Computed values

r2SCAN+rVV10 gives HfNb3N4 (C2/m) a theoretical bandgap of 0.00 eV. PBEsol predicts that KLaTiNbO6 (F-43m) has a near-Fermi-level density of states (DOS, window half-width ≈ 0.2 eV) of 0.207 states/eV per atom. LDA gives a 2D sheet of MoS2 (molybdenum disulphide) (+1% uniaxial strain along a shortest lattice vector, other dimensions held) an electron effective mass of 0.44 m₀. MACE-MPA-0 (machine-learned potential) gives tetragonal ordered InP0.5As0.25Sb0.25 (P-4m2, tetragonal) (at 6 GPa) a mean atomic volume of 27.0 Å^3/atom. Experiment gives BN (phase not stated) at ambient pressure a band gap of 6.4 eV (300 K, indirect). rev-vdW-DF2 predicts that orthorhombic BN (boron nitride) (Fmm2, orthorhombic) (at 3 GPa) has a theoretical bandgap of 2.99 eV. PBEsol predicts that hexagonal TiAgSc2N4 (P-6m2, hexagonal) has a formation energy of -1.16 eV/atom. PBE gives trigonal In3AsSb2 (P3m1, trigonal) (remark: doubtful) a near-Fermi-level density of states (DOS, window half-width ≈ 0.2 eV) of 0.041 states/eV per atom. SevenNet-l3i5 (machine-learned potential) gives orthorhombic PdCoRuSi6 (Imm2, orthorhombic) (remark: doubtful: it relaxed to a cell whose proportions differ from the given one's by over 8%) a mean atomic volume of 14.4 Å^3/atom. mBJ predicts that monoclinic ordered Hg0.25Zn0.75Te (Cm, monoclinic) has a m_h* (harmonic average over directions) of 0.330 m₀. PBEsol predicts that Y3TlP4 (Pm-3m) (remark: without LO-TO splitting) has an ω_max(Γ) of 281 1/cm. PBEsol gives tetragonal SnZrPb2O6 (P4mm, tetragonal) (-0.5% biaxial strain in the (110) plane) an electron effective mass of 0.36 m₀. SevenNet-l3i5 (machine-learned potential) predicts that cubic AlLiCs2H6 (Fm-3m, cubic) has a C11 of 22.28 GPa, a C12 of 23.61 GPa and a C44 of 25.30 GPa. PBEsol gives CsRbLi4Br6 (C2/m) a lowest q = 0 optical phonon frequency ν_opt (minus sign if imaginary) of 28.23 1/cm. PBE predicts that InCu7O4 (C2/m) has a lattice constant a of 6.415 Å, a b lattice parameter of 6.055 Å, a c lattice constant of 9.219 Å, a theoretical density of 5.862 g/cm^3, a mean nearest-neighbour distance of 1.909 Å and a lattice parameter β (conventional cell) of 99.33 degrees. PET-OMat-S (machine-learned potential) gives MgMnOSe (Pm) (+1% biaxial strain in the (010) plane) a mean atomic volume of 15.9 Å^3/atom. When SrO (Fm-3m) is measured, a = 5.156 Å (cubic) and the density is 5.009 g/cm³ (rock salt, polycrystal). r²SCAN gives rock-salt strontium oxide (Fm-3m, cubic) a lattice constant a of 5.169 Å, a theoretical density of 4.982 g/cm^3 and a mean nearest-neighbour distance of 2.585 Å.